Simulation summary

ScNiP (space group P2_1/m, #11) by HSE06 => theoretical bandgap energy 0.00 eV